DFT-r2SCAN predicts that Zr30Sn18Si5Sb in No. 166 has a shear modulus of 77 GPa and a Young's modulus of 190 GPa.
r2SCAN+rVV10 gives Nb2Si in I4/mcm a shear modulus of 110 GPa and a Young's modulus of 279 GPa.
DFT-r2SCAN gives Hf3InN in No. 63 a shear modulus of 84 GPa and a Young's modulus of 212 GPa.
r2SCAN+rVV10 predicts that ZrPt6Sn in No. 123 has a shear modulus of 85 GPa and a Young's modulus of 227 GPa.